CH4 adsorbed on Al/Ni-terminated NiAl(110) precovered with 8.5 CH3 per nm², 0.94 nm² cell by RPBE//rev-vdW-DF2 (remark: the same calculation in rev-vdW-DF2 missed its lab check on clean surfaces) -> adsorbate binding energy (negative = attractive) 0.05 eV, weakening of adsorption relative to the clean surface (positive if weaker) 0.00 eV